| compound | symmetry | system | functional | remark | electron band mass [m0] |
|---|---|---|---|---|---|
| MgAl2GeO6 | R-3 | - | DFT (LDA) | - | 0.43 |
| TeS3O8 | C2 | - | DFT-PBEsol | doubtful | 5.18 |
| HCl | Pnma | at p = 3 GPa | DFT (LDA) | - | 0.59 |
| FeNb2S6 | Cm | +1.6% strain along [010], no Poisson relaxation | HSE06+D3 | doubtful | 0.99 |
| AlB4Sb5 | Imm2 | - | BEEF-vdW | doubtful: the gap is so narrow that the bands may be inverted | 0.32 |
| CdBH5 | C2/c | - | DFT-r2SCAN | - | 0.60 |
| γ-Ba4Ta2O9 | P63/m | at p = 4 GPa | DFT-PBEsol | - | 1.00 |
| CsZnP | P-6m2 | uniaxially strained by -1.6% along [1-100] | DFT-HSE06 | - | 0.22 |